Simulation summary

Formula & Space group & System & Method & Remark & Result & measured \\
\hline
NaHf$_2$N$_3$ & P$\bar{3}$m1 & - & HSE & - & calculated smallest direct gap 3.820 eV & - \\
In$_5$PAs$_4$ & R$\bar{3}$m & - & WC & doubtful & density of electronic states g(E) within roughly 0.2 eV on either side of the Fermi level 0.517 states/eV per atom & - \\
W$_2$MoVTe$_8$ & P3m1 & - & r2SCAN+rVV10 & - & average volume per atom 25.9 A^3/atom & - \\
Cr$_3$Co$_{13}$ & Amm2 & - & GGA-PBEsol & doubtful & ρ 9.300 g cm⁻³; average nearest-neighbour interatomic distance 2.406 angstrom; unit cell dimension a 6.898 angstrom; b 6.892 angstrom; c lattice constant 6.926 angstrom; average distance from the Co site to its 12 nearest neighbors 2.442 angstrom & - \\
NbPt$_6$Ga & P4/mmm & - & r²SCAN & - & C$_{33}$ 340.9 GPa; C$_{44}$ 103.0 GPa; Poisson's ratio (Hill) 0.338; longitudinal sound velocity v$_l$ (polycrystalline) 4.545 km s⁻¹; isotropic aggregate V$_S$ 2.247 km s⁻¹; elastic-constant Debye temperature T$_D$ 302.0 K & - \\
NbAl2Co & I4/mmm & spins alternating (110) planes & GGA-PBEsol & - & average volume per atom 14.4 A^3/atom & - \\
Zr$_6$RuSi$_2$ & P$\bar{6}$2m & - & r²SCAN & - & ρ 6.599 g cm⁻³; average nearest-neighbour interatomic distance 2.776 angstrom; unit cell dimension a 7.579 angstrom; c lattice constant 3.564 angstrom; average distance from the Si site to its 9 nearest neighbors 2.883 angstrom & - \\
Sr2Ca2Bi2Se & I4/mmm & at 4 GPa & OFR2 & - & median optical excitation energy 3.026 eV & - \\
SiF$_4$ (tetrafluorosilane) & I$\bar{4}$3m & under an applied pressure of 2 GPa & r2SCAN+D3(BJ) & - & ρ 2.688 g cm⁻³; average nearest-neighbour interatomic distance 1.565 angstrom; average distance from the Si site to its 4 nearest neighbors 1.565 angstrom & SiF4 (cubic, I-43m) at ambient pressure: density 2.12 g/cm³ \\
GaAl$_3$P$_3$As & Pm & - & DD-r2SCANH & - & calculated band gap 2.21 eV & - \\
Nb$_2$GaSi & P6$_3$/mmc & - & MS-PBEl & - & density of electronic states g(E) within roughly 0.2 eV on either side of the Fermi level 0.624 states/eV per atom & - \\
Os$_3$Al & Fm$\bar{3}$m & - & GGA-PBEsol & - & average volume per atom 14.0 A^3/atom & - \\
MnMo$_3$Ga$_4$ & P4/mmm & - & GGA-PBEsol & not the ground state; doubtful & ρ 8.917 g cm⁻³ & - \\
Zr$_4$FeN$_2$ & Cmcm & ferromagnetically ordered & HSE & - & magnetization M 0.16 Bohr magnetons per atom & - \\
Ca$_2$Pd$_4$As$_3$Sb & P$\bar{4}$m2 & - & PET-OMat-S (machine-learned potential) & - & heat of formation -0.71 eV/atom & - \\
Mo5CrN6 & C2/m & on the lattice of Hf5CrN6 & GGA-PBEsol & - & density of electronic states g(E) within roughly 0.4 eV on either side of the Fermi level 0.685 states/eV per atom; spin polarisation in the vicinity of the Fermi level 14.57 %; maximum spin magnetic moment on a single atom 2.550 Bohr magnetons & - \\